* C12H12Br2Cl2CuN2 in P-1: rVV10 energy of formation -0.19 eV per atom